Calculated properties

alpha-GaN, Os_{Ga} defect, energetically preferred configuration in each charge state by HSEsol (remark: not checked against measurements) → Ω_rel for q = +2 with EF at the valence-band maximum 4.8 Å^3, relaxation volume (charge state +2, electron reservoir at the CBM) 16.6 Å^3, change in formation energy per unit tensile biaxial strain in the (001) plane for charge state +2 with the Fermi level at the valence band maximum -184 meV/%, strain sensitivity of the defect formation energy under [100] uniaxial tensile stress, signed minimum over orientations (q = +2, Fermi level at VBM) -67 meV/%, upper limit over orientations of the formation energy vs. tensile strain slope, uniaxial stress along [100], charge +2, Fermi energy at the valence band edge -59 meV/%
monoclinic HfO₂, Rhᵢ defect, energetically preferred configuration in each charge state by HSE06 hybrid DFT (remark: not checked against measurements) → Ω_rel for q = +1 with EF at the valence-band maximum 9.6 Å^3, relaxation volume (charge state +1, electron reservoir at the CBM) 9.6 Å^3, change in formation energy per unit tensile biaxial strain in the (001) plane for charge state +1 with the Fermi level at the valence band maximum -217 meV/%, rate of change of formation energy with axial tensile strain, stress applied along [100] only, charge +1, electron chemical potential at the valence band maximum -121 meV/%
4H-SiC (P6₃mc, no. 186), Cl_{C}–Ti_{Si} center, energetically preferred configuration in each charge state by DD-r2SCAN (remark: not checked against measurements) → Ω_rel for q = +2 with EF at the valence-band maximum 15.3 Å^3, relaxation volume (charge state +2, electron reservoir at the CBM) 16.2 Å^3, change in formation energy per unit tensile biaxial strain in the (001) plane for charge state +2 with the Fermi level at the valence band maximum -614 meV/%, strain sensitivity of the defect formation energy under [100] uniaxial tensile stress, signed minimum over orientations (q = +2, Fermi level at VBM) -251 meV/%, upper limit over orientations of the formation energy vs. tensile strain slope, uniaxial stress along [100], charge +2, Fermi energy at the valence band edge -233 meV/%
alpha-Al₂O₃ (R3̄c, no. 167), Zn_{Al}–Zn_{Al} center, energetically preferred configuration in each charge state by HSEsol (remark: not checked against measurements) → relaxation volume ΔV_rel of the 0 charge state 8.8 Å^3
low quartz (SiO₂), Sn_{Si}–Oᵢ center, energetically preferred configuration in each charge state by HSE06 hybrid DFT (remark: not checked against measurements) → relaxation volume ΔV_rel of the 0 charge state 25.5 Å^3, slope of the defect formation energy versus biaxial strain in the (001) plane (tensile positive) for charge state 0 -71 meV/%, lowest slope of formation energy vs. tensile strain among defect orientations, uniaxial stress along [100], charge 0 -49 meV/%, highest slope of formation energy vs. tensile strain among defect orientations, uniaxial stress along [100], charge 0 -15 meV/%